Compound & Case & Theory & Remark & Result \\
\hline
H2 adsorbed on the Si-terminated CoSi2(111) surface pre-covered by 10.8 H nm⁻² & 1.12 nm² cell & rev-vdW-DF2 & this method missed its lab check on clean surfaces & adsorption energy E_ads (negative = bound) -0.06 eV; ΔΔE_ads vs. clean surface (positive = weaker binding) -0.01 eV \\
CF2 on the GaAs(100)-(2×2):As-S dimer surface & coverage 0.78 per nm², intact & ωB97M-V//r2SCAN+rVV10 & not checked against measurements; at best metastable, as a reacted form is lower in r2SCAN+rVV10; a bond of the surface opens & adsorption energy (negative if bound) -1.47 eV \\
hexafluoroacetylacetone (enol) adsorbed on bare bixbyite In2O3(111) & coverage 0.56 per nm², intact & ωB97M-V//r2SCAN+rVV10 & not checked against measurements & adsorption energy (negative if bound) -2.65 eV \\
BCl3 adsorbed on Ge(100)-(2×1), with one SH and one H on each dimer, and every SH on the same side of the row & coverage 0.78 per nm², intact & HSE06-D3//r2SCAN+rVV10 & not checked against measurements & adsorption energy (negative if bound) -0.76 eV \\
Al(C2H5)3(ads) on RuAl(100) (Al-term., 1.9 PF3/nm² preadsorbed) & 1.07 nm² cell & optB88-vdW//rev-vdW-DF2 & the same calculation in rev-vdW-DF2 missed its lab check on clean surfaces; an adsorbed state may be short-lived & adsorption energy E_ads (negative = bound) -2.00 eV; ΔΔE_ads vs. clean surface (positive = weaker binding) -0.31 eV \\
SiMe3Cl adsorbed on fluorinated rutile GeO2(110), with 5.6 terminal F and 5.6 bridging F per nm² & coverage 0.93 per nm², intact & RPBE-D3//r2SCAN+rVV10 & not checked against measurements; depends on the slab's thickness & adsorption energy (negative if bound) -0.39 eV \\
SiH2Cl2 on the Ni/Si-terminated (111) surface of NiSi at an initial Cl coverage of 6.9 atoms nm⁻² & 1.16 nm² cell & optB88-vdW//rev-vdW-DF2 & the same calculation in rev-vdW-DF2 missed its lab check on clean surfaces & adsorption energy E_ads (negative = bound) -0.50 eV; ΔΔE_ads vs. clean surface (positive = weaker binding) -0.01 eV \\
ZrCl4 adsorbed on a bare GaSb(110) slab & coverage 0.63 per nm², intact & rev-vdW-DF2//r2SCAN+rVV10 & the same calculation in r2SCAN+rVV10 missed its lab check & adsorption energy (negative if bound) -0.86 eV \\
AlH(CH3)2 adsorbed on the Ni-precovered (22.4 nm⁻²), Al/Ni-terminated (110) surface of NiAl & 0.94 nm² cell & optB88-vdW//rev-vdW-DF2 & the same calculation in rev-vdW-DF2 missed its lab check on clean surfaces; the surface itself rearranges; the program warned about an electronic state; the layer rearranges into a higher form than its reference, and a lower one may exist; an adsorbed state may be short-lived; it may split as it lands & adsorption energy E_ads (negative = bound) -2.85 eV; ΔΔE_ads vs. clean surface (positive = weaker binding) -1.12 eV \\
acetone adsorbed on Si(111), with one H on each top Si atom & coverage 0.87 per nm², intact & RPBE-D3//r2SCAN+rVV10 & not checked against measurements; at best metastable, as a reacted form is lower in r2SCAN+rVV10 & adsorption energy (negative if bound) -0.24 eV \\
O3/diamond(111) with 1 ML of H atop the surface C atoms & coverage 1.14 per nm², intact & rev-vdW-DF2//r2SCAN+rVV10 & not checked against measurements; the gap nearly closes, so it's sensitive to the cell and method & adsorption energy (negative if bound) -0.57 eV \\
acetic acid adsorbed on hydroxylated tetragonal SrTiO3(001), SrO-ended, with 3.3 OH that bridge two Sr and 3.3 lattice OH per nm² & coverage 0.83 per nm², intact & ωB97M-V//r2SCAN+rVV10 & not checked against measurements; the real surface's reconstruction is left out; the surface is metastable, as it has a lower form; at best metastable, as a reacted form is lower in r2SCAN+rVV10; a bond of the surface opens & adsorption energy (negative if bound) -1.38 eV \\
Rh(EtCp)(cod) adsorbed on Rh(211) precovered with 7.9 NH per nm² & 1.78 nm² cell, cod: 1,5-cyclooctadiene & RPBE//rev-vdW-DF2 & the same calculation in rev-vdW-DF2 missed its lab check on clean surfaces & adsorption energy E_ads (negative = bound) 0.60 eV \\
CH3NCH2 adsorbed on θ-CuAl2(101) (Al/Cu-terminated) & - & RPBE//rev-vdW-DF2 & the same calculation in rev-vdW-DF2 missed its lab check & adsorption energy E_ads (negative = bound) -0.69 eV; ΔEf (vs. CH4(g), NH3(g), H2(g)) 2.63 eV \\
CH4 adsorbed on Al-terminated D023-ZrAl3(110) & - & rev-vdW-DF2 & this method missed its lab check & adsorption energy E_ads (negative = bound) -0.13 eV \\
AlH3(N(CH3)3) adsorbed on Al-terminated γ-TiAl(110) precovered with 8.8 Cl per nm² & 1.37 nm² cell & RPBE//rev-vdW-DF2 & the same calculation in rev-vdW-DF2 missed its lab check on clean surfaces; the surface itself rearranges; the layer rearranges into a lower form than its reference; an adsorbed state may be short-lived; it may split as it lands; the layer has a lower arrangement that the search missed; the search may have missed a lower arrangement of the layer; may include a further rebuilding of the surface; the layer is metastable & adsorption energy E_ads (negative = bound) -0.89 eV \\
SiMe3(NMe2) adsorbed on AlN(10-10), with one F on each top Al and one H on each top N & coverage 1.08 per nm², intact & r2SCAN+rVV10 & not checked against measurements & adsorption energy (negative if bound) -0.65 eV \\
(CH3)3CNH2 on the (0001) surface of ruthenium precovered with 5.9 chlorine atoms per nm² & 1.02 nm² cell & rev-vdW-DF2 & this method missed its lab check on clean surfaces & adsorption energy E_ads (negative = bound) -1.29 eV; ΔΔE_ads vs. clean surface (positive = weaker binding) 0.15 eV \\
atomic N adsorbed on α-cristobalite SiO2(101) with 4.9 Cl per nm² & coverage 0.61 per nm² & r2SCAN+rVV10 & not checked against measurements; at best metastable, as a reacted form is lower in r2SCAN+rVV10 & adsorption energy (negative if bound) -0.12 eV; binding energy relative to ½ N2 (negative = more stable than ½ N2) 4.68 eV \\
OH on the bare copper (110) surface & coverage 0.93 per nm², intact & vdW-DF2 & the same calculation in r2SCAN+rVV10 missed its lab check & adsorption energy (negative if bound) -3.10 eV \\
H2O2 adsorbed on Ir(111) precovered with 2.9 CH2CHCH2 per nm² & 1.03 nm² cell & optB88-vdW//rev-vdW-DF2 & the same calculation in rev-vdW-DF2 missed its lab check on clean surfaces & adsorption energy E_ads (negative = bound) -0.63 eV \\
NH2 on β-Si3N4(0001) (6.0 Si-H/nm², 6.0 NH/nm²) & coverage 0.67 per nm², intact & RPBE-D3//r2SCAN+rVV10 & not checked against measurements; at best metastable, as a reacted form is lower in r2SCAN+rVV10 & adsorption energy (negative if bound) -0.33 eV \\
H2O adsorbate on the RhAl(110) slab with mixed Al–Rh termination and a pre-existing adlayer of 6.9 Al(CH3) units per nm² & 1.01 nm² cell & RPBE//rev-vdW-DF2 & the same calculation in rev-vdW-DF2 missed its lab check on clean surfaces & adsorption energy E_ads (negative = bound) 0.00 eV \\
Al(CH3CH(CH2)CH3)2Cl adsorbed on Al-terminated Ni2Al3(10-11) & - & RPBE//rev-vdW-DF2 & the same calculation in rev-vdW-DF2 missed its lab check & adsorption energy E_ads (negative = bound) -0.48 eV; ΔE_form (ref. Al(s), CH4(g), HCl(g), H2(g)) 4.76 eV \\
adsorbed CHF3 on the hydroxylated (001) surface of monoclinic HfO2, with 7.6 bridging OH groups per nm² & coverage 0.95 per nm², intact & ωB97M-V//r2SCAN+rVV10 & not checked against measurements & adsorption energy (negative if bound) -0.49 eV \\
Ru(EtCp)2 adsorbed on a free monolayer of WS2 & coverage 0.72 per nm², intact & RPBE-D3//r2SCAN+rVV10 & not checked against measurements & adsorption energy (negative if bound) -0.77 eV \\
InMe3 adsorbed on bare 4H-SiC(11-20) & coverage 0.93 per nm², intact & HSE06-D3//r2SCAN+rVV10 & the same calculation in r2SCAN+rVV10 missed its lab check; partly dissociated, with a bond stretched by over 18%; at best metastable, as a reacted form is lower in r2SCAN+rVV10 & adsorption energy (negative if bound) -3.22 eV \\
H2 adsorbed on the F-precovered (7.2 nm⁻²), Si-terminated (112) surface of tetragonal WSi2 & 1.24 nm² cell & r2SCAN+rVV10//rev-vdW-DF2 & the same calculation in rev-vdW-DF2 missed its lab check on clean surfaces; the surface itself rearranges; may include a further rebuilding of the surface & adsorption energy E_ads (negative = bound) -0.09 eV; ΔΔE_ads vs. clean surface (positive = weaker binding) -0.03 eV \\
trisilylamine adsorbed on a free monolayer of WSe2 & coverage 0.66 per nm², intact & RPBE-D3//r2SCAN+rVV10 & not checked against measurements & adsorption energy (negative if bound) -0.62 eV \\
(benzene)(1,3-cyclohexadiene)ruthenium adsorbed on bare β-Mo2N(001) & coverage 0.69 per nm², intact & vdW-DF2 & the same calculation in r2SCAN+rVV10 missed its lab check; partly dissociated, with a bond stretched by over 18%; the surface is metastable, as it has a lower form & adsorption energy (negative if bound) -2.05 eV \\
dicobalt hexacarbonyl tert-butylacetylene adsorbed on bare GaN(10-10) & coverage 0.55 per nm², intact & HSE06-D3//r2SCAN+rVV10 & not checked against measurements; at best metastable, as a reacted form is lower in r2SCAN+rVV10 & adsorption energy (negative if bound) -4.32 eV \\
MoF6 adsorbed on the F-precovered (14.5 nm⁻²), Si-terminated (112) surface of tetragonal MoSi2 & 1.24 nm² cell & RPBE//rev-vdW-DF2 & the same calculation in rev-vdW-DF2 missed its lab check on clean surfaces; the surface itself rearranges; the layer rearranges into a lower form than its reference; it may split as it lands; the layer has a lower arrangement that the search missed; may include a further rebuilding of the surface & adsorption energy E_ads (negative = bound) 0.33 eV \\